Ba7GdZr2Ti6O23N in Cm, monoclinic was studied in HSE06 hybrid DFT, where its theoretical E_gap equals 3.39 eV. Within G0W0 with spin-orbit coupling, argutite (GeO2) is found to have a theoretical E_gap of 4.30 eV. Experimentally, it has a band gap of 4.68 eV (rutile). Within HSE06 hybrid DFT, CoAl32N31 in P-43m is found to have a theoretical E_gap of 2.18 eV. BeCd7Si8As12P4 in P1, triclinic was studied in B3LYP, where its theoretical E_gap equals 1.84 eV.